Formula & Symmetry & Case & measured & Functional & Remark & Result \\
\hline
magnesium zinc oxide (MgZnO$_2$) & P3m1 & (11$\bar{2}$0) surface plane, d$_{slab}$ = 8.2 Å & - & DFT (LDA) & doubtful: it includes the strain energy of another functional's geometry & E$_{surf}$ 1.34 J/m2 \\
aluminum indium gallium arsenide (AlIn$_2$Ga$_3$As$_6$) & P31m & (10$\bar{1}$0) surface plane, d$_{slab}$ = 18.4 Å & - & DFT-PBEsol & - & calculated minimum direct band gap 0.708 eV \\
Ga$_4$P$_3$N & P$\bar{4}$3m & - & - & DFT-PBE & - & DOS within ~0.4 eV of E$_F$ 0.040 states/eV per atom; enthalpy of mixing ΔH$_{mix}$ from the F$\bar{4}$3m end members GaN and GaP 150.5 meV/atom \\
Ni2GeSi & Pmc21 & (010) surface, 5.7 Å film & - & DFT-PBEsol & - & DOS within ~0.2 eV of E$_F$ 0.645 states/eV per atom \\
tantalum tungsten molybdenum phosphide (TaWMoP$_3$) & P3m1 & neutral Ta-site vacancy (VTa), 24-atom cell, chemical potentials of the pure elements & - & SevenNet-l3i5 (machine-learned potential) & - & E$_f$ 2.61 eV \\
nickeline (nickel arsenide) & - & (10$\bar{1}$0) surface plane, d$_{slab}$ = 12.6 Å & bulk NiAs (niccolite, P63/mmc): band gap = 0 eV (metallic, no gap) & DFT (LDA) & - & calculated bandgap 0.00 eV \\
Mg2H4MoWO10 & P1 & - & - & DFT-PBE & - & mass per unit volume 3.692 g cm⁻³; mean nearest-neighbor separation 1.547 angstrom; unit-cell edge length a 5.753 angstrom; b-axis length 5.885 angstrom; c-axis length 7.007 angstrom; mean nearest-neighbour (NN) distance of molybdenum for a coordination number of 4 1.781 angstrom \\
BiVN2F2 & Cmmm & (010) surface, 3.8 Å film & - & DFT (LDA) & - & work function φ 5.31 eV \\
Mg$_2$SnSiN$_4$ & I$\bar{4}$ & - & - & DFT (LDA) & doubtful: it includes the strain energy of another functional's geometry & formation energy -1.02 eV atom⁻¹ \\
half-Heusler ScPdSb & F$\bar{4}$3m & - & - & DFT-PBEsol & - & longitudinal acoustic velocity (polycrystalline average) 4.963 km/s; transverse elastic wave velocity in the polycrystal 2.647 km/s; Θ$_D$ (elastic) 320.4 K \\
vanadium (V) & - & film, in (110) orientation,, slab thickness of about 11 Å & - & DFT (LDA) & - & calculated bandgap 0.00 eV \\
ScInAl2O6 & R3 & Zn substituting for Al (site 1 of 2), 1 in 8 & - & DFT-PBEsol & - & net spin magnetic moment per cell 1 Bohr magnetons; largest single-site spin moment (m$_{max}$) 0.110 Bohr magnetons \\
In$_2$Al$_2$P$_2$SbAs & Pm & - & - & SCAN & doubtful: it includes the strain energy of another functional's geometry & enthalpy of mixing ΔH$_{mix}$ from the Pm end members InAlPAs and InAlPSb -4.504 meV/atom \\
Na$_2$Bi$_2$S$_3$O & Imm2 & - & - & MACE-MPA-0 (machine-learned potential) & - & formation energy -0.84 eV atom⁻¹ \\
Mo2WSn6 & C222 & - & - & DFT (LDA) & - & incompressibility 149 GPa \\
Sb$_3$AsTa$_4$O$_{16}$ & P2 & - & - & DFT-PBE & doubtful: the cell and its end members may not have kept one structure & enthalpy of mixing ΔH$_{mix}$ from the Pnna end members AsTaO$_4$ and SbTaO$_4$ -0.979 meV/atom \\
(110) β-LiPb surface & Pm$\bar{3}$m & d$_{slab}$ = 22.7 Å & - & DFT (r2SCAN) & - & work function φ 3.63 eV \\
MgZn4Te5 & R3m & (11-20) surface, 8.7 Å film & - & WC & doubtful: it includes the strain energy of another functional's geometry & E$_{surf}$ 0.34 J/m2 \\
SnSiC$_2$ & P$\bar{4}$m2 & - & - & DFT (r2SCAN) & - & calculated width of the largest electronic gap close to E$_F$ 1.420 eV; calculated occupied-unoccupied gap 1.420 eV \\
Cs2NbF6 & P-3m1 & - & - & LAK & doubtful & DOS within ~0.4 eV of E$_F$ 0.582 states/eV per atom \\
BaCu2Ga & R-3m & (11-20) surface, 6.5 Å film & - & r²SCAN+D3(BJ) & - & calculated bandgap 0.00 eV \\
Zn$_6$S$_5$Se & P$\bar{4}$m2 & - & - & DFT-PBEsol & - & unit-cell edge length a 3.822 angstrom; c-axis length 16.19 angstrom; mass per unit volume 4.434 g cm⁻³; mean nearest-neighbor separation 2.332 angstrom; mean nearest-neighbour (NN) distance of sulfur for a coordination number of 4 2.325 angstrom \\
Pt-Co-Al compound PtCoAl$_4$ & I422 & - & - & DFT-PBE & - & unit-cell edge length a 5.939 angstrom; c-axis length 5.207 angstrom; mass per unit volume 6.546 g cm⁻³; mean nearest-neighbor separation 2.553 angstrom; mean nearest-neighbour (NN) distance of platinum for a coordination number of 10 2.563 angstrom \\
Ge2SbGaTe5 & P3m1 & P substituting for Te (next to 3 Ge and 3 Sb), 20% P & - & rev-vdW-DF2 & - & unit-cell edge length a 4.051 angstrom; c-axis length 16.52 angstrom; ⟨d⟩ from the doped site to its 6 NNs 2.766 angstrom; lattice volume change on a per-atom basis -8.109 % \\
GeSi$_3$O$_8$ & P$\bar{4}$ & B atom occupying a Si lattice site (BSi) (site 2 of 2), 1-in-6 replacement & - & DFT-PBE & - & net spin magnetic moment per cell 1 Bohr magnetons; largest single-site spin moment (m$_{max}$) 0.146 Bohr magnetons \\
AgCl & P63mc & (10-10) surface, 7.3 Å film & - & DFT-PBEsol & - & mean nearest-neighbor separation 2.482 angstrom; film thickness (nucleus to nucleus) 3.699 angstrom; minimum nearest-neighbour distance 2.429 angstrom \\
BaH2 & Pnma & (010) surface, 6.2 Å film & - & DFT (r2SCAN) & - & EA 0.60 eV \\
zinc-blende SiGe & F-43m & (110) surface, 9.8 Å film, hydrogen-capped & - & HSE06@PBE & - & EA 3.18 eV \\
AgCu2Al3 & P2/m & (110) surface, 7.1 Å film & - & DFT (r2SCAN) & - & DOS within ~0.2 eV of E$_F$ 0.249 states/eV per atom \\
GaAl$_7$As$_4$Sb$_4$ & P1 & neutral As-site vacancy (VAs) (site 2 of 4), 32-atom cell, chemical potentials of the pure elements & - & DFT (r2SCAN) & - & E$_f$ 3.78 eV \\
cubic aluminum arsenide & - & - & band gap = 2.15 eV (300 K) & hybrid DFT (HSE06) & - & calculated bandgap 2.18 eV \\
cadmium arsenide (CdAs) & - & film, in (010) orientation,, t ≈ 8 Å, outermost As atoms replaced with Bi & - & hybrid DFT (HSE06) & - & EA 3.60 eV \\